[RPBE at r2SCAN's lattice] 4H-SiC in P63mc, Mg on Si's site next to S on C's site, 4H polytype, charge 0, C3v symmetry: average Mg–C bond length over 3 bonds to the defect Mg = 2.025 Å